Crystal	Symmetry	System	Functional	Remark	Result
Cs3TeO4F	P-43m	As substituting for O, 1 in 16	r²SCAN	-	total spin magnetic moment of the cell 1 Bohr magnetons; maximum site-projected spin moment 0.313 Bohr magnetons
Ta₂Mo₂S₃Se₅	P3m1	neutral vacancy on the Ta sublattice (next to 3 S and 3 Se), 36-site supercell, all Δμ = 0 relative to the elemental phases	PET-OMat-S (machine-learned potential)	doubtful: it includes the strain energy of another functional's geometry	formation energy E_f 3.86 eV
MgZr₃Rh₄	R3̄m	neutral vacancy on the Mg sublattice, 32-site supercell, all Δμ = 0 relative to the elemental phases	optB86b-vdW	doubtful: it includes the strain energy of another functional's geometry	formation energy E_f 2.13 eV
Ir₃Pt	P4/mmm	-	r²SCAN	-	DOS near EF (about ±0.2 eV) 0.998 states/eV per atom; mean carrier speed at the Fermi energy 5.213 10⁵ m/s
Bi₂SbGaTe₆	-	freestanding sheet	HSEsol	doubtful: the cells may differ in a second way, such as a distortion that only some of them made, so their differences needn't come from the stated change	calculated largest spacing between adjacent energy levels near the Fermi level 0.588 eV
Zr₄In₂N	I4₁/amd	-	HSE06	-	DOS near EF (about ±0.4 eV) 0.445 states/eV per atom
K4TlInCl6	C2/m	-	r²SCAN+SOC	doubtful	harmonic mean of the directional hole effective masses 1.153 m_0
HfSn₂S₂Se₄	-	freestanding sheet	HISS	-	calculated largest spacing between adjacent energy levels near the Fermi level 1.496 eV; calculated energy gap between occupied and unoccupied states 1.496 eV
RuGa₂	Fddd	(001)-oriented surface, t_film = 13.0 Å	PBEsol	-	γ_surf 1.90 J/m2
Ba₆IrPtAu₂	R3	Hg dopant on an Au site (site 2 of 2), 12.5% Hg doping	r²SCAN	-	DOS near EF (about ±0.4 eV) 0.645 states/eV per atom
BaCaNi	P2₁/m	(010)-oriented surface, t_film = 6.2 Å	r²SCAN	-	γ_surf 0.54 J/m2
BaLaNO	Pca2₁	(100)-oriented surface, t_film = 11.1 Å	r²SCAN+rVV10	-	VBM depth below vacuum 2.10 eV